DFT results

Sr2ZnSiC6 (space group P-6m2, #187); r²SCAN; volume per atom: 15 Å3/atom
MgGa2Te4 (space group P-42m); HSE; calculated E_g^dir: 1.48 eV
Ag2GeS3 (space group Cmc21); r2SCAN+rVV10 (remark: without LO-TO splitting); ω_max(Γ): 421 1/cm
CsYHgTe3 (space group Cmcm, #63); r2SCAN+rVV10; volume per atom: 37 Å3/atom